Calculated properties

Pt$_{2}$CuGa$_{2}$ [P$\bar{3}$m1] was studied in rev-vdW-DF2, where its formation energy from the elements equals -0.43 eV/atom. Within HSE06, InGa5Sb6 [P3m1] is found to have a formation energy from the elements of -0.24 eV/atom. Hg$_{5}$Se$_{4}$Te [R3m] was studied in PET-OMAD-S (machine-learned potential), where its formation energy from the elements equals -0.18 eV/atom. Within PBEsol, NbSi$_{5}$C$_{6}$ [P3m1] is found to have a formation energy from the elements of -0.12 eV/atom. Na$_{2}$AuCl [Fm$\bar{3}$m] was studied in PET-OMat-S (machine-learned potential), where its formation energy from the elements equals -0.92 eV/atom. AuRhSe$_{2}$ [R$\bar{3}$m] was studied in PBEsol, where its formation energy from the elements equals -0.26 eV/atom. SnSi7C8 [R3m] was studied in r2SCAN+SOC (remark: doubtful: it includes the strain energy of another functional's geometry), where its formation energy from the elements equals -0.14 eV/atom. BaRh2GeAs [I4mm] was studied in rev-vdW-DF2, where its formation energy from the elements equals -0.66 eV/atom.